Simulation summary

We ran r²SCAN on a titanium dopant on a niobium site in MgNbPd₆ in P4/mmm (1 out of 4) and found that its substitution energy is -0.59 eV. We ran DSH on triclinic CaGe₂O₅ and found that its computed widest gap near the Fermi level is 6.291 eV and its computed gap between filled and empty levels is 6.291 eV. When CaPdAs2 in P21/m is calculated with HISS, the density of states within about 0.4 eV of the Fermi level is 0.275 states/eV per atom. We ran HSE06 on Cs₃RbPb₄Br₁₂ in Im3̄m and found that its volume is 42.3 Å³ per atom.